Computed values

crystal  symmetry  case  theory  E_vac − EF [eV]
Ni2CoW  I4/mmm  (101) slab  r²SCAN  4.52
Rh4Y5Ge10  P4/mbm  (101) slab  r²SCAN  3.92
GaZr2N  P6_3/mmc  (10-11) slab  r²SCAN  3.78
Ta3Re4Al  I4/mmm  (112) surface  PBEsol  4.52